| crystal | space group | system | functional | band gap (+) or band overlap (−) of the band structure used, in HSE06 with SOC [eV] |
|---|---|---|---|---|
| ScAs | P-6m2 | - | r2SCAN's bands fitted to HSE06's (with spin-orbit coupling) | -0.15 |
| tetragonal K2Pd | I4/mmm | - | r2SCAN's bands fitted to HSE06's (with spin-orbit coupling) | -0.85 |
| cubic cesium magnesium bromide (CsMgBr3) | Pm-3m | temperature: 600, bands: hse06, doping: 21 | r2SCAN's bands fitted to HSE06's (with spin-orbit coupling) | 3.69 |
| Zr7I6Br8 | R3 | temperature: 900, bands: hse06, doping: 19 | r2SCAN's bands fitted to HSE06's (with spin-orbit coupling) | 1.00 |
| Ba3PbO | P63/mmc | temperature: 300, bands: hse06, doping: 20 | r2SCAN's bands fitted to HSE06's (with spin-orbit coupling) | 0.16 |
| hexagonal GST124 | - | temperature: 600, bands: hse06, doping: 20 | r2SCAN's bands fitted to HSE06's (with spin-orbit coupling) | 0.21 |
| orthorhombic mercury sulfide (HgS) | Pnma | temperature: 600, bands: hse06, doping: 19 | r2SCAN's bands fitted to HSE06's (with spin-orbit coupling) | 2.62 |
| monoclinic HfTeS | C2/m | temperature: 300, bands: hse06, doping: 20 | r2SCAN's bands fitted to HSE06's (with spin-orbit coupling) | -0.09 |
| orthorhombic bismuth telluride (Bi2Te3) | Fddd | temperature: 600, bands: hse06, doping: 19 | r2SCAN's bands fitted to HSE06's (with spin-orbit coupling) | 0.29 |
| orthorhombic cadmium diarsenide (CdAs2) | Aea2 | temperature: 300, bands: hse06, doping: 20 | r2SCAN's bands fitted to HSE06's (with spin-orbit coupling) | 1.52 |
| orthorhombic Sn2TeS | Pmn21 | temperature: 900, bands: hse06, doping: 19 | r2SCAN's bands fitted to HSE06's (with spin-orbit coupling) | 0.80 |
| RbCu3O2 | P-3m1 | temperature: 600, bands: hse06, doping: 21 | r2SCAN's bands fitted to HSE06's (with spin-orbit coupling) | 2.71 |
| trigonal SbS | P-3m1 | - | r2SCAN's bands fitted to HSE06's (with spin-orbit coupling) | 0.05 |
| monoclinic CoGeTe | P21/c | - | r2SCAN's bands fitted to HSE06's (with spin-orbit coupling) | 0.64 |
| Li3Ti5Co3Ni2Ge5 | C2 | - | r2SCAN's bands fitted to HSE06's (with spin-orbit coupling) | 1.34 |
| BiCuTe2 | R3m | temperature: 300, bands: hse06, doping: 20 | r2SCAN's bands fitted to HSE06's (with spin-orbit coupling) | 0.01 |
| tetragonal Sn3Ge | P-4 | temperature: 300, bands: hse06, doping: 20 | r2SCAN's bands fitted to HSE06's (with spin-orbit coupling) | 0.40 |
| hexagonal yttrium antimonide (YSb) | P-6m2 | - | r2SCAN's bands fitted to HSE06's (with spin-orbit coupling) | -0.06 |
| tetragonal CdZnAs4 | P41 | temperature: 900, bands: hse06, doping: 19 | r2SCAN's bands fitted to HSE06's (with spin-orbit coupling) | 1.56 |
| orthorhombic CdZnSb4 | P212121 | temperature: 600, bands: hse06, doping: 19 | r2SCAN's bands fitted to HSE06's (with spin-orbit coupling) | 1.10 |